Calculated properties

ωB97M-V//ωB97X-D3(BJ) (ωB97X-V for some structures) gives the gas-phase reaction MoOCl4 + cyclo[CH2SiH2CH2SiH2] → MoO(CH2SiH2CH2SiH2Cl)Cl3 (second reactant: a molecular model of a carbosilane ring of two Si; surface modeled: a low-k organosilicate) an Eckart tunneling correction factor for the highest transition state at 100 °C of 1, an Eckart tunneling correction factor for the highest transition state at 200 °C of 1, an Eckart tunneling correction factor for the highest transition state at 300 °C of 1 and an Eckart tunneling correction factor for the highest transition state at 400 °C of 1.
ωB97M-V//ωB97X-D3(BJ) gives the gas-phase reaction WF6 + cyclo[NHSiH2NHSiH2] → W(cyclo[NSiH2NHSiH2])F5 + HF (second reactant: a molecular model of a silazane ring of two Si; surface modeled: silicon nitride) an Eckart tunneling correction factor for the highest transition state at 100 °C of 1, an Eckart tunneling correction factor for the highest transition state at 200 °C of 1, an Eckart tunneling correction factor for the highest transition state at 300 °C of 1 and an Eckart tunneling correction factor for the highest transition state at 400 °C of 1.
ωB97M-V//ωB97X-D3(BJ) gives the gas-phase reaction MoOCl4 + cyclo[OSiH2OSiH2] → MoO(OSiH2OSiH2Cl)Cl3 (second reactant: a molecular model of a siloxane ring of two Si; surface modeled: silica) an Eckart tunneling correction factor for the highest transition state at 100 °C of 1, an Eckart tunneling correction factor for the highest transition state at 200 °C of 1, an Eckart tunneling correction factor for the highest transition state at 300 °C of 1 and an Eckart tunneling correction factor for the highest transition state at 400 °C of 1.
ωB97M-V//ωB97X-D3(BJ) predicts that the addition MoO2I2(g) + H2(g) → MoH(O)(OH)I2(g) has an Eckart tunneling correction factor for the highest transition state at 100 °C of 19, an Eckart tunneling correction factor for the highest transition state at 200 °C of 4.2, an Eckart tunneling correction factor for the highest transition state at 300 °C of 2.5 and an Eckart tunneling correction factor for the highest transition state at 400 °C of 1.9.
ωB97M-V//ωB97X-D3(BJ) predicts that the ligand redistribution BBr3(g) + SiH2Cl2(g) → BBr2Cl(g) + SiH2BrCl(g) has an Eckart tunneling correction factor for the highest transition state at 100 °C of 1, an Eckart tunneling correction factor for the highest transition state at 200 °C of 1, an Eckart tunneling correction factor for the highest transition state at 300 °C of 1 and an Eckart tunneling correction factor for the highest transition state at 400 °C of 1.
ωB97M-V//ωB97X-D3(BJ) gives the vapor-phase exchange reaction of HfI4 with SiH3N(CH3)2 yielding Hf(N(CH3)2)I3 and SiH3I an Eckart tunneling correction factor for the highest transition state at 100 °C of 1, an Eckart tunneling correction factor for the highest transition state at 200 °C of 1, an Eckart tunneling correction factor for the highest transition state at 300 °C of 1 and an Eckart tunneling correction factor for the highest transition state at 400 °C of 1.
ωB97M-V//ωB97X-D3(BJ) gives the addition VOCl3(g) + BH3(g) → VH(BH2O)Cl3(g) an Eckart tunneling correction factor for the highest transition state at 100 °C of 1, an Eckart tunneling correction factor for the highest transition state at 200 °C of 1, an Eckart tunneling correction factor for the highest transition state at 300 °C of 1 and an Eckart tunneling correction factor for the highest transition state at 400 °C of 1.
ωB97M-V//ωB97X-D3(BJ) predicts that the homogeneous gas-phase protolytic reaction between SiCl4 and H2O producing SiCl3OH and HCl has an Eckart tunneling correction factor for the highest transition state at 100 °C of 1.2, an Eckart tunneling correction factor for the highest transition state at 200 °C of 1.1, an Eckart tunneling correction factor for the highest transition state at 300 °C of 1.1 and an Eckart tunneling correction factor for the highest transition state at 400 °C of 1.
ωB97M-V//ωB97X-D3(BJ) predicts that the homogeneous gas-phase silylation step Hf(CH3O)4 + Si2H6 → Hf(CH3O)3(SiH3) + SiH3OCH3 has an Eckart tunneling correction factor for the highest transition state at 100 °C of 1, an Eckart tunneling correction factor for the highest transition state at 200 °C of 1, an Eckart tunneling correction factor for the highest transition state at 300 °C of 1 and an Eckart tunneling correction factor for the highest transition state at 400 °C of 1.
ωB97M-V//ωB97X-D3(BJ) gives the gas-phase exchange reaction of copper acetylacetonate, Cu(acac)2, with Zn(C2H5)2 yielding Cu(C2H5)(acac) and Zn(C2H5)(acac) (acac: acetylacetonate) an Eckart tunneling correction factor for the highest transition state at 100 °C of 1, an Eckart tunneling correction factor for the highest transition state at 200 °C of 1, an Eckart tunneling correction factor for the highest transition state at 300 °C of 1 and an Eckart tunneling correction factor for the highest transition state at 400 °C of 1.
ωB97M-V//ωB97X-D3(BJ) predicts that the gas-phase reaction Ru(chd)(CO)2 + Si(OH)3(Si(OH)3) → Ru(Si(OH)3)2(chd)(CO)2 (second reactant: a molecular model of an oxygen vacancy, which is an Si-Si bond; surface modeled: silica; chd: 1,3-cyclohexadiene) has an Eckart tunneling correction factor for the highest transition state at 100 °C of 1, an Eckart tunneling correction factor for the highest transition state at 200 °C of 1, an Eckart tunneling correction factor for the highest transition state at 300 °C of 1 and an Eckart tunneling correction factor for the highest transition state at 400 °C of 1.
ωB97M-V//ωB97X-D3(BJ) predicts that the gas-phase silylation Ta((CH3)3CN)(N(CH3)2)3 + Si2H6 → Ta((CH3)3CN)(N(CH3)2)2(SiH3) + SiH3N(CH3)2 has an Eckart tunneling correction factor for the highest transition state at 100 °C of 1, an Eckart tunneling correction factor for the highest transition state at 200 °C of 1, an Eckart tunneling correction factor for the highest transition state at 300 °C of 1 and an Eckart tunneling correction factor for the highest transition state at 400 °C of 1.
ωB97M-V//ωB97X-D3(BJ) gives the gas-phase ligand exchange Ni(CH2CHCH2)Cp + SiH2Cl2 → NiCpCl + SiH2ClCH2CHCH2 a κ(Eckart, 100 °C) at the highest triplet-path TS of 1, a κ(Eckart, 200 °C) at the highest triplet-path TS of 1, a κ(Eckart, 300 °C) at the highest triplet-path TS of 1 and a κ(Eckart, 400 °C) at the highest triplet-path TS of 1.
ωB97M-V//ωB97X-D3(BJ) gives the gas-phase reaction of RhCl(PF3) with H2O giving the oxidative-addition product RhH(OH)Cl(PF3) a ratio of the Eckart tunneling-corrected to the uncorrected rate constant at 100 °C (highest TS, singlet pathway) of 2.1, a ratio of the Eckart tunneling-corrected to the uncorrected rate constant at 200 °C (highest TS, singlet pathway) of 1.6, a ratio of the Eckart tunneling-corrected to the uncorrected rate constant at 300 °C (highest TS, singlet pathway) of 1.4 and a ratio of the Eckart tunneling-corrected to the uncorrected rate constant at 400 °C (highest TS, singlet pathway) of 1.3.
ωB97M-V//ωB97X-D3(BJ) gives the gas-phase reaction Ru(C2H5)Cp(CO)2 + SiH(NH2)3 → RuHCp(CO)2 + Si(NH2)3(CH2CH3) (second reactant: a molecular model of a hydride on nitride; surface modeled: silicon nitride) an Eckart tunneling correction factor for the highest transition state at 100 °C of 1, an Eckart tunneling correction factor for the highest transition state at 200 °C of 1, an Eckart tunneling correction factor for the highest transition state at 300 °C of 1 and an Eckart tunneling correction factor for the highest transition state at 400 °C of 1.
ωB97M-V//ωB97X-D3(BJ) gives the gas-phase reaction MoO2Br2 + cyclo[CH2SiH2CH2SiH2] → MoO2(CH2SiH2CH2SiH2Br)Br (second reactant: a molecular model of a carbosilane ring of two Si; surface modeled: a low-k organosilicate) an Eckart tunneling correction factor for the highest transition state at 100 °C of 1, an Eckart tunneling correction factor for the highest transition state at 200 °C of 1, an Eckart tunneling correction factor for the highest transition state at 300 °C of 1 and an Eckart tunneling correction factor for the highest transition state at 400 °C of 1.
ωB97M-V//ωB97X-D3(BJ) predicts that the gas-phase reaction SiCl(CH3)3 + SiH3N(CH3)2 → Si(CH3)3(N(CH3)2) + SiH3Cl has an Eckart tunneling correction factor for the highest transition state at 100 °C of 1, an Eckart tunneling correction factor for the highest transition state at 200 °C of 1, an Eckart tunneling correction factor for the highest transition state at 300 °C of 1 and an Eckart tunneling correction factor for the highest transition state at 400 °C of 1.
ωB97M-V//ωB97X-D3(BJ) gives the gas-phase protolysis Ru(C2H5)Cp(CO)2 + N2H4 → Ru(NH2NH)Cp(CO)2 + C2H6 an Eckart tunneling correction factor for the highest transition state at 100 °C of 6.9, an Eckart tunneling correction factor for the highest transition state at 200 °C of 2.7, an Eckart tunneling correction factor for the highest transition state at 300 °C of 1.9 and an Eckart tunneling correction factor for the highest transition state at 400 °C of 1.6.
ωB97M-V//ωB97X-D3(BJ) predicts that the gas-phase protolysis ScCp3 + HI → ScCp2I + CpH has an Eckart tunneling correction factor for the highest transition state at 100 °C of 1, an Eckart tunneling correction factor for the highest transition state at 200 °C of 1, an Eckart tunneling correction factor for the highest transition state at 300 °C of 1 and an Eckart tunneling correction factor for the highest transition state at 400 °C of 1.
ωB97M-V//ωB97X-D3(BJ) predicts that the gas-phase protolysis Pt(MeCp)(CH3)3 + HCOOH → Pt(HCOO)(CH3)3 + MeCpH (MeCpH: 1-methylcyclopentadiene) has an Eckart tunneling correction factor for the highest transition state at 100 °C of 4.4, an Eckart tunneling correction factor for the highest transition state at 200 °C of 2.5, an Eckart tunneling correction factor for the highest transition state at 300 °C of 1.9 and an Eckart tunneling correction factor for the highest transition state at 400 °C of 1.6.
ωB97M-V//ωB97X-D3(BJ) gives the homogeneous gas-phase silylation step TiCl4 + SiHCl3 → Ti(SiCl3)Cl3 + HCl an Eckart tunneling correction factor for the highest transition state at 100 °C of 1.2, an Eckart tunneling correction factor for the highest transition state at 200 °C of 1.1, an Eckart tunneling correction factor for the highest transition state at 300 °C of 1.1 and an Eckart tunneling correction factor for the highest transition state at 400 °C of 1.1.
ωB97M-V//ωB97X-D3(BJ) predicts that the gas-phase protolysis HfCl4 + H2O2 → Hf(OOH)Cl3 + HCl has an Eckart tunneling correction factor for the highest transition state at 100 °C of 1, an Eckart tunneling correction factor for the highest transition state at 200 °C of 1, an Eckart tunneling correction factor for the highest transition state at 300 °C of 1 and an Eckart tunneling correction factor for the highest transition state at 400 °C of 1.
ωB97M-V//ωB97X-D3(BJ) gives the homogeneous gas-phase silylation step NbF5 + Si2Cl6 → Nb(SiCl3)F4 + SiCl3F an Eckart tunneling correction factor for the highest transition state at 100 °C of 1, an Eckart tunneling correction factor for the highest transition state at 200 °C of 1, an Eckart tunneling correction factor for the highest transition state at 300 °C of 1 and an Eckart tunneling correction factor for the highest transition state at 400 °C of 1.
ωB97M-V//ωB97X-D3(BJ) gives the homogeneous gas-phase protolytic reaction between Al(CH3)2Cl and HI producing Al(CH3)ClI and CH4 an Eckart tunneling correction factor for the highest transition state at 100 °C of 1.3, an Eckart tunneling correction factor for the highest transition state at 200 °C of 1.2, an Eckart tunneling correction factor for the highest transition state at 300 °C of 1.1 and an Eckart tunneling correction factor for the highest transition state at 400 °C of 1.1.